DFT results

trigonal HfMoN4Ti2 (space group P-3m1) by r2SCAN+SOC (remark: doubtful: it includes the strain energy of another functional's geometry) → energy of formation -1.31 eV/atom
monoclinic InLaTe3Zn (space group P21/m) by MACE-MPA-0 (machine-learned potential) → energy of formation -0.85 eV/atom
tetragonal In2NTi6 (space group P4/mmm) by r2SCAN+SOC (remark: doubtful: it includes the strain energy of another functional's geometry) → energy of formation -0.63 eV/atom
orthorhombic ordered Hf0.5Zr0.5Se5 (space group Amm2) by r2SCAN+D3(BJ)-ATM+SOC → energy of formation -0.77 eV/atom
monoclinic CMo5N5Nb (space group Pm) by DFT (r2SCAN) → energy of formation -0.55 eV/atom
tetragonal AsNb2Ta (space group I-4) by hybrid DFT (HSE06) (remark: doubtful: it includes the strain energy of another functional's geometry) → energy of formation -0.55 eV/atom
triclinic Al2AsGa2In2P3Sb2 (space group P1) by DFT (PBEsol) → energy of formation -0.19 eV/atom
orthorhombic Fe2Ga3Ir4Pd2Ti4Zn (space group Fmm2) by hybrid DFT (HSE06) (remark: doubtful: it includes the strain energy of another functional's geometry) → energy of formation -0.73 eV/atom
hexagonal Cd2Th (space group P6/mmm) by BEEF-vdW (remark: doubtful: it includes the strain energy of another functional's geometry) → energy of formation -0.15 eV/atom
CoPTe (space group Pmn21) by DFT (PBEsol) → energy of formation -0.37 eV/atom
SnGeO4 (space group Pmmm) by optB86b-vdW (remark: doubtful: it includes the strain energy of another functional's geometry) → energy of formation -1.78 eV/atom
monoclinic CuGaHg2S2Te2 (space group C2) by PBEsol+D3(BJ) (remark: doubtful: it includes the strain energy of another functional's geometry) → energy of formation -0.25 eV/atom
rhombohedral LaSeSrTe (space group R3m) by hybrid DFT (HSE06) (remark: doubtful: it includes the strain energy of another functional's geometry) → energy of formation -2.00 eV/atom
tetragonal Mg3Rh4V (space group P4/mmm) by DFT (r2SCAN) → energy of formation -0.50 eV/atom
orthorhombic Al3HfScZr (space group Imm2) by OFR2 (remark: doubtful: it includes the strain energy of another functional's geometry) → energy of formation -0.43 eV/atom
cubic MgPdZnZr (space group F-43m) by PET-OMat-S (machine-learned potential) → energy of formation -0.50 eV/atom